{"compound": "Re adatom on bare InP(110)", "system": "incl. any reaction with the surface", "method": "GGA-PBEsol", "remark": "the same calculation in r2SCAN+rVV10 missed its lab check; it reacts with the surface, and a lower structure may well be missing", "binding energy against the free atom (positive if bound) [eV]": 5.62}